DFT results

CdGaSbTe in No. 160 / HSE06 / computed E$_{gap}$ 0.59 eV
HgBiAs in Cm / r²SCAN+rVV10 / computed E$_{gap}$ 0.00 eV
CdBeS$_2$ in No. 122 / HSE06 / computed E$_{gap}$ 3.55 eV
Ag$_2$S$_3$ in No. 43 / HSEsol / computed E$_{gap}$ 1.94 eV
CuHgMn$_2$O$_6$ in No. 2 / HSEsol / computed E$_{gap}$ 2.62 eV
GeSb$_2$Te$_4$ in No. 160 / vdW-DF-cx / computed E$_{gap}$ 0.19 eV
Sb8S3 in R-3m / optB86b-vdW / computed E$_{gap}$ 0.00 eV
aragonite-type LaBO$_3$ / HSE06 / computed E$_{gap}$ 6.68 eV
SrCdB$_2$O$_5$ in No. 15 / r²SCANh / computed E$_{gap}$ 4.91 eV
SbB3O6 in C2 / HSE06 / computed E$_{gap}$ 5.23 eV
HfIrAl$_5$ in No. 123 / r²SCAN / computed E$_{gap}$ 0.00 eV
scheelite-type CaSeO$_4$ / DD-RSH-CAM with spin-orbit coupling / computed E$_{gap}$ 8.37 eV